At the DFT-PBEsol level, the (100) surface of MgGaAs (C2) (11.1 Å film) shows a surface energy of 0.5 J/m².

At the HSE03 level, the (100) surface plane of monoclinic NbTa₆ (C2/m, monoclinic) (5.1 Å thin film) (remark: doubtful: it includes the strain energy of another functional's geometry) shows a surface energy of 2.8 J/m².

According to DFT-PBEsol, the (11-20) surface plane of trigonal GaIrBaO₆ (P312, trigonal) (10.4 Å thin film) has a surface energy of 0.6 J/m².

At the DFT (LDA) level, the (010) surface plane of orthorhombic AlRu₃Sc₂ (Cmmm, orthorhombic) (6.6 Å thin film) (remark: doubtful: it includes the strain energy of another functional's geometry) shows a surface energy of 2.4 J/m².